r2SCAN+rVV10 gives C$_{4}$H$_{4}$CuO$_{6}$ (space group P2$_{1}$2$_{1}$2, no. 18) an electron m* (∥ c) of 12 m₀ and an electron effective mass along a of 46 m₀.
DFT (r2SCAN) predicts that CaPdIO$_{6}$ (space group P$\bar{3}$1c, no. 163) has a m$_{e}$* (∥ ab) of 4.0 m₀.
r2SCAN+rVV10 predicts that C$_{5}$H$_{6}$O$_{4}$ (space group P$\bar{1}$, no. 2) has an effective electron mass at 19° to the a direction of 1.7 m₀, an electron effective mass along a direction 18° from [1$\bar{1}$$\bar{1}$] of 7.9 m₀ and an electron effective mass along a direction 11° from [11$\bar{1}$] of 13 m₀.
r2SCAN+rVV10 gives MgCd2MnTe4 (space group Pmm2) an electron effective mass along a of 0.21 m₀, an electron effective mass along [010] of 0.22 m₀ and an electron m* (∥ c) of 0.31 m₀.